According to GFN1-xTB (tight binding), Si2C (disilicon carbide) (P2/m) (remark: doubtful: it relaxed to a cell whose proportions differ from the given one's by over 8%) has a density of states within about 0.4 eV of the Fermi level of 0.089 states/eV per atom.
At the r2SCAN+D3(BJ) level, a Be-on-Ag substitution in AgC4N3 (silver tricyanomethanide) (Ima2) (1 in 4) shows a net spin moment of the cell of 1 μB and a largest spin moment on one atom of 0.073 μB.
At the GGA-PBEsol level, MnS (manganese sulfide) (I-4m2) shows a lattice constant a of 3.835 Å and a lattice constant c of 5.223 Å.
According to v2-sregTM, Cr1 Rh4 (I4/m) has a density of states within about 0.2 eV of the Fermi level of 0.988 states/eV per atom, a spin polarisation near the Fermi level of 22.32 % and a largest spin moment on one atom of 2.107 μB.
According to r²SCAN, Ag1 Cu3 Ni8 Sn4 (P4/mmm) has a density of states within about 0.4 eV of the Fermi level of 0.538 states/eV per atom.
According to GGA-PBEsol, a neutral Hf vacancy in HfWSi (Pnma) (24-atom cell, from the pure elements) has a defect formation energy of 4.06 eV.
At the r2SCAN+rVV10 level, a (100)-oriented surface of LuScO3 (lutetium scandate) (Pnma) (8.4 Å film) shows a calculated band gap of 3.44 eV.
According to r²SCAN, a (010)-oriented surface of Ge1 Pt1 S1 (Pca2_1) (11.8 Å film) has an electron affinity of 4.48 eV.
According to HSE12s, a La-on-Y substitution (site 1 of 3) in In2 N7 Sc2 Y3 (R3m) (1 in 9) has a calculated widest gap near the Fermi level of 1.923 eV and a calculated gap between filled and empty levels of 1.923 eV.
At the GAM level, Al1 Cu4 Ga1 Sc1 Ti1 (P4/mmm) shows a density of states within about 0.4 eV of the Fermi level of 0.327 states/eV per atom.
At the BLYP level, the (100) surface of ZrTi3V2C6 (C2/m) (13.7 Å film) shows a density of states within about 0.2 eV of the Fermi level of 0.426 states/eV per atom.
At the r2SCAN+D3(BJ) level, a (100)-oriented surface of Ir1 Mo3 Pt2 (P2/m) (4.9 Å film) shows a work function of 5.17 eV.